PBEsol gives a thin film exposing the (11-20) face of BaLaPd2Ga2 (thickness ≈ 9 Å, Al substituted for the outermost Ga) an average distance from each atom to its closest neighbor of 2.694 Å, a thickness d from the bottommost to the topmost atom of 6.986 Å and a nearest-neighbor distance between a substituted site and the rest of the film of 2.452 Å.

PBEsol gives a thin film exposing the (0001) face of La2Pt6Zn (roughly 12 angstroms thick, using the ordered phase's crystallographic axes, outermost platinum atoms replaced by iridium) an average distance from each atom to its closest neighbor of 2.652 Å, a thickness d from the bottommost to the topmost atom of 9.916 Å and a nearest-neighbor distance between a substituted site and the rest of the film of 2.544 Å.

r2SCAN gives a sheet of Nb2Pt2SeS3Te4 an average distance from each atom to its closest neighbor of 2.524 Å, a thickness d from the bottommost to the topmost atom of 3.593 Å, a lattice parameter a of 7.253 Å, a b of 12.38 Å, a mean separation ⟨d⟩ between selenium and its 3 closest neighbors of 2.543 Å and a mean separation ⟨d⟩ between sulfur and its 3 closest neighbors of 2.472 Å.

r2SCAN gives the (0001) surface of Ni3Sn [P63/mmc] (6.3 Å film) an average distance from each atom to its closest neighbor of 2.532 Å, a height difference between the highest and lowest nuclei in the film of 4.537 Å and a closest atom–atom distance of 2.505 Å.

r2SCAN predicts that the AuAgSb(110) surface [F-43m, cubic] (4.5 Å thin film) has an average distance from each atom to its closest neighbor of 2.729 Å, a height difference between the highest and lowest nuclei in the film of 2.328 Å and a closest atom–atom distance of 2.725 Å.

r2SCAN predicts that the VPt8(110) surface [I4/mmm, tetragonal] (5.9 Å thin film) has an average distance from each atom to its closest neighbor of 2.668 Å, a height difference between the highest and lowest nuclei in the film of 3.790 Å and a closest atom–atom distance of 2.666 Å.

r2SCAN gives the In5N2As2Sb(010) surface [Cm, monoclinic] (8.0 Å thin film) an average distance from each atom to its closest neighbor of 2.338 Å, a height difference between the highest and lowest nuclei in the film of 7.519 Å and a closest atom–atom distance of 2.080 Å.

r2SCAN gives the Ba5Mg4Ga(101) surface [P4/mmm, tetragonal] (8.1 Å thin film) an average distance from each atom to its closest neighbor of 3.391 Å, a height difference between the highest and lowest nuclei in the film of 7.723 Å and a closest atom–atom distance of 2.670 Å.

r2SCAN predicts that the Ni2Si(010) surface [Pmmn, orthorhombic] (9.4 Å thin film) has an average distance from each atom to its closest neighbor of 2.289 Å, a height difference between the highest and lowest nuclei in the film of 7.790 Å and a closest atom–atom distance of 2.277 Å.

r2SCAN predicts that the CrPd4(001) surface [I4/m, tetragonal] (3.9 Å thin film) (remark: not the ground state) has an average distance from each atom to its closest neighbor of 2.621 Å, a height difference between the highest and lowest nuclei in the film of 1.932 Å and a closest atom–atom distance of 2.621 Å.

r2SCAN gives the (010) surface of CaPtPdGa5 [Imm2] (11.0 Å film) an average distance from each atom to its closest neighbor of 2.582 Å, a height difference between the highest and lowest nuclei in the film of 10.12 Å and a closest atom–atom distance of 2.413 Å.

r2SCAN predicts that the LaCoO3(100) surface [Pnma, orthorhombic] (10.6 Å thin film) has an average distance from each atom to its closest neighbor of 1.986 Å, a height difference between the highest and lowest nuclei in the film of 10.32 Å and a closest atom–atom distance of 1.837 Å.